InGaZnO₄ in a low-density amorphous state at 5.53 g/cm³, In atom (bonded to 5 O; 2.66 Å from the defect) at interstitial H (charge +1; as a hydroxyl; nearest metals Ga at 2.5 Å, In at 2.7 Å, In at 2.7 Å, In at 2.8 Å and Zn at 3.1 Å) by HSE06 on r²SCAN geometries (remark: such values missed their lab check, which had only other elements; a learned potential made the glass) → ¹¹⁵In nuclear quadrupole coupling constant (C_Q) 103 MHz